Simulation summary

Calculations on tetragonal ordered Ba0.8Sr0.2Br2 (I4/m) with r²SCAN+rVV10 yield an average electron effective mass of 0.93 m_0.
Calculations on tetragonal LaAu2Sn2 (P4/nmm) with DFT (r2SCAN) yield a n(Sn 5s) per atom summed over filled states of 1.5, an occupied Sn 5s band centre relative to E_F of -7.68 eV, a n(Sn 5p) per atom summed over filled states of 2.9 and an occupied Sn 5p band centre relative to E_F of -3.34 eV.